Task: estimate the DFT (r2SCAN) result for an O atom (bonded to 2 In and 1 Zn; 2.88 Å from the defect) at interstitial H (charge -1; as H on metal; nearest metals Zn at 1.7 Å, Zn at 1.7 Å, Zn at 2.6 Å, Zn at 2.8 Å and Zn at 3.3 Å) in amorphous InGaZnO₄ (remark: not checked against measurements; a learned potential made the glass; usually not the lowest form at this charge; includes a lasting rearrangement of the glass; without the cell's charged background, about 0.2 eV higher per unit of positive charge; with the core hole its sign may differ).
Answer: initial-state O 1s binding-energy shift (relative to its element's mean in the defect-free film) -0.42 eV and initial-state O 1s binding-energy shift (relative to the same atom without the defect) -0.01 eV